First-principles data

ωB97M-V//ωB97X-D3(BJ) predicts that the homogeneous gas-phase protolytic reaction between Al(C2H5)2(OH) and H2O producing Al(C2H5)(OH)2 and C2H6 has an enthalpy change of the reaction at 298 K of -149.4 kJ/mol, a reaction free energy ΔG at 100 °C and 1 bar of -147.6 kJ/mol, a reaction free energy ΔG at 200 °C and 1 bar of -147.6 kJ/mol, a reaction free energy ΔG at 300 °C and 1 bar of -147.5 kJ/mol and a reaction free energy ΔG at 400 °C and 1 bar of -147.5 kJ/mol.
PW6B95-D3(BJ)//ωB97X-D3(BJ) gives the gas-phase protolysis Rh(acac)(cod) + H2O2 → Rh(OOH)(cod) + Hacac (Hacac: acetylacetone (enol), acac: acetylacetonate, cod: 1,5-cyclooctadiene) (remark: the same calculation in ωB97M-V missed its lab check on transition metals' reaction enthalpies) an enthalpy change of the reaction at 298 K of 93.4 kJ/mol.
PBE0-D3(BJ)//ωB97X-D3(BJ) predicts that the gas-phase abstraction Co(acac)2 + O → Co(CH3C(O)CHC(CH2)O)(acac) + OH (acac: acetylacetonate) (remark: the same calculation in ωB97M-V missed its lab check on transition metals' reaction enthalpies) has an enthalpy change of the reaction at 298 K of -45.4 kJ/mol.
PBE0-D3(BJ)//ωB97X-D3(BJ) gives the gas-phase oxidative-addition pathway from Ru(CH2CHCHCH2)(CO)2 + CH3CH2I to Ru(CH2CHCHCH2)(C2H5)I(CO)2 (remark: the same calculation in ωB97M-V missed its lab check on transition metals' reaction enthalpies; the path may end in a higher isomer of the product) an enthalpy change of the reaction at 298 K of -84.6 kJ/mol.
ωB97M-V//ωB97X-D3(BJ) gives the formation of B(CH2)(CH3)2 and HCl from B(CH3)3 and a free Cl atom via gas-phase abstraction an enthalpy change of the reaction at 298 K of -30.5 kJ/mol, a reaction free energy ΔG at 100 °C and 1 bar of -42.0 kJ/mol, a reaction free energy ΔG at 200 °C and 1 bar of -45.7 kJ/mol, a reaction free energy ΔG at 300 °C and 1 bar of -49.6 kJ/mol and a reaction free energy ΔG at 400 °C and 1 bar of -53.5 kJ/mol.
PBE0-D3(BJ)//ωB97X-D3(BJ) predicts that the vapor-phase conversion of NbH3Cl2 and SiH4 into NbH4Cl and SiH3Cl by exchange of ligands (remark: not checked against measurements) has an enthalpy change of the reaction at 298 K of 125.6 kJ/mol.
PW6B95-D3(BJ)//ωB97X-D3(BJ) predicts that the vapor-phase conversion of HfH3(CH3O) and BH3 into HfH4 and BH2OCH3 by exchange of ligands (remark: not checked against measurements) has an enthalpy change of the reaction at 298 K of 65.9 kJ/mol.
PW6B95-D3(BJ)//ωB97X-D3(BJ) predicts that the gas-phase reaction Si(OCH3)3(CH2CH2CH3) + SiCl(OSiH3)3 → SiCl(OCH3)2(CH2CH2CH3) + Si(OCH3)(OSiH3)3 (second reactant: a molecular model of a chloride; surface modeled: silica) (remark: not checked against measurements) has an enthalpy change of the reaction at 298 K of -15.0 kJ/mol.
CCSD(T)//ωB97X-D3(BJ) predicts that the bimolecular gas-phase insertion step SiCl2 + SnCl2 → Sn(SiCl3)Cl has an enthalpy change of the reaction at 298 K of -105.4 kJ/mol.
r²SCAN-D4//ωB97X-D3(BJ) predicts that the gas-phase ligand exchange via proton transfer NbBr5 + CH3CH(CH3)OH → Nb(CH3CH(CH3)O)Br4 + HBr (remark: the same calculation in ωB97M-V missed its lab check on transition metals' reaction enthalpies) has an enthalpy change of the reaction at 298 K of -46.5 kJ/mol.
r²SCAN-D4//ωB97X-D3(BJ) predicts that the gas-phase abstraction Pt(CH3)3Cp + Cl → Pt(CH2)(CH3)2Cp + HCl (remark: the same calculation in ωB97M-V missed its lab check on transition metals' reaction enthalpies) has an enthalpy change of the reaction at 298 K of -32.7 kJ/mol.
ωB97M-V//ωB97X-D3(BJ) gives the gas-phase oxidative addition Ru(CH2CHCH2)2 + CH4 → RuH(CH2CHCH2)2(CH3) (remark: this method missed its lab check on transition metals' reaction enthalpies; a species has a lower, rearranged form) an enthalpy change of the reaction at 298 K of -4.7 kJ/mol, a reaction free energy ΔG at 100 °C and 1 bar of 51.1 kJ/mol, a reaction free energy ΔG at 200 °C and 1 bar of 66.0 kJ/mol, a reaction free energy ΔG at 300 °C and 1 bar of 80.6 kJ/mol and a reaction free energy ΔG at 400 °C and 1 bar of 95.0 kJ/mol.
PBE0-D3(BJ)//ωB97X-D3(BJ) gives the homogeneous gas-phase protolytic reaction between Nb(NH2)3F2 and NH3 producing Nb(NH2)4F and HF (remark: the same calculation in ωB97M-V missed its lab check on transition metals' reaction enthalpies) an enthalpy change of the reaction at 298 K of 97.6 kJ/mol.
ωB97M-V//ωB97X-D3(BJ) gives the gas-phase ligand exchange PtCl2(CO)2 + Al(N(CH3)2)3 → Pt(N(CH3)2)Cl(CO)2 + Al(N(CH3)2)2Cl (remark: not checked against measurements) an enthalpy change of the reaction at 298 K of 0.6 kJ/mol, a reaction free energy ΔG at 100 °C and 1 bar of -4.5 kJ/mol, a reaction free energy ΔG at 200 °C and 1 bar of -5.7 kJ/mol, a reaction free energy ΔG at 300 °C and 1 bar of -6.9 kJ/mol and a reaction free energy ΔG at 400 °C and 1 bar of -8.1 kJ/mol.
PW6B95-D3(BJ)//ωB97X-D3(BJ) predicts that the homogeneous gas-phase protolytic reaction between Si(CH3)4 and CH3SH producing Si(CH3)3(SCH3) and CH4 has an enthalpy change of the reaction at 298 K of -68.3 kJ/mol.
PBE0-D3(BJ)//ωB97X-D3(BJ) predicts that the gas-phase ligand exchange Ti(N(CH3)2)2Cl2 + BH3 → TiH(N(CH3)2)Cl2 + BH2N(CH3)2 (remark: not checked against measurements) has an enthalpy change of the reaction at 298 K of -40.8 kJ/mol.
ωB97M-V//ωB97X-D3(BJ) gives the gas-phase OA reaction Ir(hfac)(CO)2 + NH3 ⟶ IrH(hfac)(NH2)(CO)2 (hfac: hexafluoroacetylacetonate) (remark: this method missed its lab check on transition metals' reaction enthalpies) an enthalpy change of the reaction at 298 K of 43.3 kJ/mol, a reaction free energy ΔG at 100 °C and 1 bar of 99.1 kJ/mol, a reaction free energy ΔG at 200 °C and 1 bar of 114.1 kJ/mol, a reaction free energy ΔG at 300 °C and 1 bar of 128.9 kJ/mol and a reaction free energy ΔG at 400 °C and 1 bar of 143.4 kJ/mol.
CCSD(T)//ωB97X-D3(BJ) predicts that the gas-phase protolysis TiH2CpCl + H2 → TiH3Cp + HCl (remark: the same calculation in ωB97M-V missed its lab check on transition metals' reaction enthalpies) has an enthalpy change of the reaction at 298 K of 211.8 kJ/mol.
CCSD(T)//ωB97X-D3(BJ) predicts that the gas-phase abstraction Ta(CH3)3Cl2 + O → Ta(CH2)(CH3)2Cl2 + OH (remark: the same calculation in ωB97M-V missed its lab check on transition metals' reaction enthalpies) has an enthalpy change of the reaction at 298 K of -17.4 kJ/mol.
CCSD(T)//ωB97X-D3(BJ) gives the gas-phase oxidative addition RhCl3 + H2O → RhH(OH)Cl3 (remark: the same calculation in ωB97M-V missed its lab check on transition metals' reaction enthalpies; a ground state's spin is unsure; a large T1 diagnostic; a species has a lower, rearranged form) an enthalpy change of the reaction at 298 K of 113.3 kJ/mol.
PBE0-D3(BJ)//ωB97X-D3(BJ) gives the gas-phase oxidative-addition pathway from Co(CO)3 + HBr to CoHBr(CO)3 (remark: the same calculation in ωB97M-V missed its lab check on transition metals' reaction enthalpies; the path may end in a higher isomer of the product) an enthalpy change of the reaction at 298 K of -77.1 kJ/mol.
r²SCAN-D4//ωB97X-D3(BJ) predicts that the gas-phase abstraction Cu(P(CH3)3)(acac) + O → Cu(CH3C(O)CHC(CH2)O)(P(CH3)3) + OH (acac: acetylacetonate) (remark: the same calculation in ωB97M-V missed its lab check on transition metals' reaction enthalpies) has an enthalpy change of the reaction at 298 K of -63.4 kJ/mol.
ωB97M-V//ωB97X-D3(BJ) predicts that the gas-phase protolysis Sb(N(CH3)2)3 + HI → Sb(N(CH3)2)2I + HN(CH3)2 has an enthalpy change of the reaction at 298 K of -96.4 kJ/mol, a reaction free energy ΔG at 100 °C and 1 bar of -108.3 kJ/mol, a reaction free energy ΔG at 200 °C and 1 bar of -111.5 kJ/mol, a reaction free energy ΔG at 300 °C and 1 bar of -114.5 kJ/mol and a reaction free energy ΔG at 400 °C and 1 bar of -117.4 kJ/mol.
PBE0-D3(BJ)//ωB97X-D3(BJ) (ωB97X-V for some structures) predicts that the gas-phase protolysis Ru(Me-amd)2(CO)2 + HN(CH3)2 → Ru(N(CH3)2)(Me-amd)(CO)2 + HMe-amd (HMe-amd: N,N'-dimethylacetamidine, Me-amd: N,N'-dimethylacetamidinate) (remark: the same calculation in ωB97M-V missed its lab check on transition metals' reaction enthalpies) has an enthalpy change of the reaction at 298 K of 107.7 kJ/mol.
r²SCAN-D4//ωB97X-D3(BJ) predicts that the gas-phase protolysis Ni(tmeda)Cl2 + HN(CH3)2 → Ni(N(CH3)2)(tmeda)Cl + HCl (tmeda: tetramethylethylenediamine) (remark: the same calculation in ωB97M-V missed its lab check on transition metals' reaction enthalpies) has an enthalpy change of the reaction at 298 K of 138.5 kJ/mol.
r²SCAN-D4//ωB97X-D3(BJ) predicts that the gas-phase oxidative-addition pathway from RhCl3 + PH3 to RhH(PH2)Cl3 (remark: the same calculation in ωB97M-V missed its lab check on transition metals' reaction enthalpies; a ground state's spin is unsure; a species has a lower, rearranged form; the bond is only partly broken in the product) has an enthalpy change of the reaction at 298 K of -55.4 kJ/mol.
PBE0-D3(BJ)//ωB97X-D3(BJ) predicts that the homogeneous gas-phase protolytic reaction between YCl3 and H2O2 producing Y(OOH)Cl2 and HCl (remark: the same calculation in ωB97M-V missed its lab check on transition metals' reaction enthalpies) has an enthalpy change of the reaction at 298 K of 7.5 kJ/mol.
r²SCAN-D4//ωB97X-D3(BJ) predicts that the gas-phase protolysis Ti(CH3)Cl3 + H2O2 → Ti(OOH)Cl3 + CH4 (remark: the same calculation in ωB97M-V missed its lab check on transition metals' reaction enthalpies) has an enthalpy change of the reaction at 298 K of -184.0 kJ/mol.
PBE0-D3(BJ)//ωB97X-D3(BJ) predicts that the gas-phase ligand exchange In(C2H5)Cl2 + Zn(C2H5)2 → In(C2H5)2Cl + Zn(C2H5)Cl (remark: not checked against measurements) has an enthalpy change of the reaction at 298 K of -35.1 kJ/mol.
r²SCAN-D4//ωB97X-D3(BJ) gives the gas-phase silylation Co(Me-amd)2 + SiH4 → Co(Me-amd)(SiH3) + HMe-amd (HMe-amd: N,N'-dimethylacetamidine, Me-amd: N,N'-dimethylacetamidinate) (remark: not checked against measurements) an enthalpy change of the reaction at 298 K of 117.1 kJ/mol.
PW6B95-D3(BJ)//ωB97X-D3(BJ) gives the gas-phase oxidative addition MoHCp(CO)2 + HI → MoH2CpI(CO)2 (remark: the same calculation in ωB97M-V missed its lab check on transition metals' reaction enthalpies) an enthalpy change of the reaction at 298 K of -157.5 kJ/mol.
PBE0-D3(BJ)//ωB97X-D3(BJ) gives the bimolecular gas-phase addition step N2H4 + RuOF4 → Ru(NH2NH)(OH)F4 (remark: not checked against measurements; spin-contaminated) an enthalpy change of the reaction at 298 K of -213.6 kJ/mol.